Simulation summary

* a free-standing (010) film of 6 cation layers cut from polar orthorhombic (Pca21) HfO2, polar axis c, with 1 × (O replaced by NH) on each face per 26 Å² cell: HSE06 on r²SCAN+rVV10 geometries (remark: not checked against measurements; the bare film is only metastable) energy change from the bare film (per O replaced by NH, taking up NH3 and giving off H2O, negative if favorable) 1.014 eV